Simulation summary

crystal & symmetry & system & method & remark & result \\
\hline
zinc-blende InP & F-43m & interstitial P, charge +2, spin 1/2, about C3v symmetry, nucleus: In with 4 P at 2.53 to 2.75 Å, 5.04 Å from the atom with the most spin, mean of 3 alike & DD-PBE0 on HSE06 geometries & this charge is never the stable one; the isotropic part lacks core polarization & A_iso(¹¹⁵In) 9.39 MHz; ¹¹⁵In dipolar hyperfine coupling T (A∥ = A_iso + 2T) 2.25 MHz \\
β-Si3N4 & P63/m & Pt on Si's site, charge -1, spin 1/2, about C1 symmetry, nucleus: Pt with 4 N at 1.97 to 2.12 Å, part of the defect and with the most spin & r2SCAN on HSE06 geometries & transition-metal guests' couplings missed their lab check; the orbital term is left out, and may be large; in a test radical the isotropic part was over 25% off the all-electron value & axial component (A_∥ − A_iso)/2 of the ¹⁹⁵Pt hyperfine tensor 279 MHz \\
hydroxylated m-ZrO2(-111) surface (4.5 bridging OH/nm²) & - & reaction [C5H7O2]* + Ru(EtCp)2 → EtCp* + [C5H7O2]Ru(EtCp)* (Ru(EtCp)2 = bis(ethylcyclopentadienyl)ruthenium) at a full inhibitor layer of acetylacetone (enol) (bound by Hacac + OH* → C5H7O2* + H2O; 3.0 per nm²), surface cell area 1.33 nm², p = 10 Pa & transition-state theory on rev-vdW-DF2//r2SCAN+rVV10 & not checked against measurements; from a constrained structure, not a true saddle; with estimated vibrations & log10 of the surface reaction rate constant relative to the adsorbed state, k in s⁻¹, T = 250 °C -46.2 \\
gaseous Nb(NtBu) & - & name: (tert-butylimido)niobium & ωB97M-V without VV10//ωB97X-D3(BJ) & - & μ 2.29 D \\
clean Ru(0001) & - & reaction Hf(NEtMe)4 → Hf(NEtMe)3* + NEtMe* (Hf(NEtMe)4 = tetrakis(ethylmethylamido)hafnium) at a full inhibitor layer of pyridine (bound by pyridine → pyridine*; 2.5 per nm²), surface cell area 1.57 nm², p = 10 Pa & transition-state theory on rev-vdW-DF2//r2SCAN+rVV10 & not checked against measurements; an unconfirmed saddle; the inhibitors move aside, over an unknown barrier; the product can fall back, so it assumes a further step that takes 1 s; with estimated vibrations & log10 of the net rate per site in s⁻¹ at 150 °C, ignoring competing reactions -12.7; log10 of the net rate per site in s⁻¹ at 250 °C, ignoring competing reactions -13.6; log10 of the net rate per site in s⁻¹ at 350 °C, ignoring competing reactions -14.7 \\
HfO2/SiO2 (Al-doped) on Si(001) & - & Si atom (bonded to 4 O at 1.60 to 1.68 Å; 1.4 Å into the amorphous SiO2 from the SiO2/HfO2 interface nearest the channel's lower face) in a stack & HSE06 ΔSCF & atoms' shifts narrowly missed their lab check; one small model of the interface; the frozen core made Si's shifts 12% too large in test molecules; includes this model's interface dipole & ΔE_B(Si 2p) referenced to the average line position inside the silicon 4.49 eV \\
Ga2O3 (amorphous) & - & O atom (bonded to 3 Ga; 2.84 Å from the defect) at an O vacancy holding one H (charge -1; as H on metal; the missing O was bonded to 4 Ga; nearest metals Ga at 1.2 Å, Ga at 1.5 Å, Ga at 3.2 Å, Ga at 3.4 Å and Ga at 3.4 Å) & DFT-r2SCAN & not checked against measurements; a learned potential made the glass; metals trap two of the electrons, and in HSE06 such forms are almost never as stable as charge +1; without the cell's charged background, about 0.2 eV higher per unit of positive charge; with the core hole its sign may differ & initial-state contribution to the O 1s binding energy shift from the average over O atoms in the defect-free film 0.29 eV; initial-state oxygen 1s core-electron binding energy minus that of the same atom without the defect -0.12 eV \\
I-loss channel forming SnO⁻ in DEA to gaseous SnOI & - & - & B2GP-PLYP-D3(BJ)//ωB97X-D3(BJ) & not checked against measurements & 0 K thermochemical threshold energy -0.01 eV \\